DFT results

intermetallic HfAuCuZn in F-43m was studied in PET-OMat-S (machine-learned potential), where its min. optical phonon freq. at Γ (imag. as negative) equals 102.0 cm⁻¹.

Mg2SnSiP4 in I-4 was studied in MACE-MPA-0 (machine-learned potential), where its min. optical phonon freq. at Γ (imag. as negative) equals 110.9 cm⁻¹.

Fe3Al2 in Fdd2 was studied in MEAM (force field), where its min. optical phonon freq. at Γ (imag. as negative) equals -142.7 cm⁻¹.

Hf2RhAu3 in P4mm was studied in PBEsol, where its min. optical phonon freq. at Γ (imag. as negative) equals 71.02 cm⁻¹.

cesium iron fluoride (Cs2FeF6) in P-3m1 was studied in PET-OMat-S (machine-learned potential), where its min. optical phonon freq. at Γ (imag. as negative) equals -127.8 cm⁻¹.

zirconium gold carbide (Zr2AuC) in Cmcm was studied in PET-OMat-S (machine-learned potential), where its min. optical phonon freq. at Γ (imag. as negative) equals 48.46 cm⁻¹.

Sr2Pd2Ga in Fdd2 was studied in PBEsol, where its min. optical phonon freq. at Γ (imag. as negative) equals 65.82 cm⁻¹.

titanium niobium antimonide (Ti2NbSb) in P4/mmm was studied in MACE-MPA-0 (machine-learned potential), where its min. optical phonon freq. at Γ (imag. as negative) equals 110.6 cm⁻¹.

Within PET-OMat-S (machine-learned potential), intermetallic Rh8In in I4/mmm is found to have a min. optical phonon freq. at Γ (imag. as negative) of 112.0 cm⁻¹.

Within MACE-MPA-0 (machine-learned potential), Mg3SSe2 in Cc is found to have a min. optical phonon freq. at Γ (imag. as negative) of 61.77 cm⁻¹.

Co2Pt2Ni3 in I4/mmm was studied in EAM (force field), where its min. optical phonon freq. at Γ (imag. as negative) equals 69.45 cm⁻¹.

Within PET-OMat-S (machine-learned potential), intermetallic Sc2Pt2In in P4/mbm is found to have a min. optical phonon freq. at Γ (imag. as negative) of -42.96 cm⁻¹.

ordered Cd0.6Zn0.4Se0.2Te0.8 in I-4m2 was studied in MACE-MPA-0 (machine-learned potential), where its min. optical phonon freq. at Γ (imag. as negative) equals 28.47 cm⁻¹.

Within PBEsol, intermetallic AgCu3Ni2Sn2 in R-3m is found to have a min. optical phonon freq. at Γ (imag. as negative) of 63.48 cm⁻¹.

scandium cobalt sulfide (Sc7Co2S2) in Imm2 was studied in PET-OMat-S (machine-learned potential), where its min. optical phonon freq. at Γ (imag. as negative) equals 97.32 cm⁻¹.

Within PBEsol, TiNi2Si6 in P-3m1 is found to have a min. optical phonon freq. at Γ (imag. as negative) of 108.5 cm⁻¹.

RbCaBrI2 in P2_1/m was studied in PBEsol, where its min. optical phonon freq. at Γ (imag. as negative) equals 33.31 cm⁻¹.

hafnium cobalt germanide (HfCoGe2) in P4/nmm was studied in PET-OMat-S (machine-learned potential), where its min. optical phonon freq. at Γ (imag. as negative) equals 91.94 cm⁻¹.

cesium sodium zinc sulfide (CsNaZnS2) in C2/c was studied in PBEsol, where its min. optical phonon freq. at Γ (imag. as negative) equals 29.87 cm⁻¹.

Within PBEsol, intermetallic Mg4YPt5 in P4/mmm is found to have a min. optical phonon freq. at Γ (imag. as negative) of 48.83 cm⁻¹.

Within PBEsol, SrMgPdAg in R3m is found to have a min. optical phonon freq. at Γ (imag. as negative) of 85.08 cm⁻¹.

Within PET-OMat-S (machine-learned potential), Zr4InSiC2 in P-6m2 is found to have a min. optical phonon freq. at Γ (imag. as negative) of 64.77 cm⁻¹.

intermetallic TiW2Mn in F-43m was studied in MACE-MPA-0 (machine-learned potential), where its min. optical phonon freq. at Γ (imag. as negative) equals 168.6 cm⁻¹.

hafnium manganese oxide (HfMnO4) in P2/c was studied in PBEsol (remark: not the ground state), where its min. optical phonon freq. at Γ (imag. as negative) equals 98.06 cm⁻¹.

Within PBEsol, hafnium niobium nitride (Hf4NbN4) in I4/m is found to have a min. optical phonon freq. at Γ (imag. as negative) of 127.8 cm⁻¹.

Within PBEsol, ordered TaW0.5Mo1.5N2 in P4mm is found to have a min. optical phonon freq. at Γ (imag. as negative) of 85.64 cm⁻¹.

barium platinum sulfide (Ba6PtS5) in C2/m was studied in PBEsol, where its min. optical phonon freq. at Γ (imag. as negative) equals 60.41 cm⁻¹.

yttrium scandium gold germanide (YScAu2Ge2) in P3m1 was studied in PET-MAD-S 1.6 (machine-learned potential), where its min. optical phonon freq. at Γ (imag. as negative) equals 70.42 cm⁻¹.

Pt3AuZn4 in P4/mmm was studied in SevenNet-l3i5 (machine-learned potential), where its min. optical phonon freq. at Γ (imag. as negative) equals 30.47 cm⁻¹.

Within PET-MAD-S 1.6 (machine-learned potential), Sc6PtSe5 in C2/m is found to have a min. optical phonon freq. at Γ (imag. as negative) of 84.74 cm⁻¹.

rubidium palladium hydride (Rb2PdH2) in I4/mmm was studied in PBEsol, where its min. optical phonon freq. at Γ (imag. as negative) equals 45.87 cm⁻¹.

Within PET-OMAD-S (machine-learned potential), lanthanum copper rhodium germanide (LaCuRhGe2) in I-4m2 is found to have a min. optical phonon freq. at Γ (imag. as negative) of 65.67 cm⁻¹.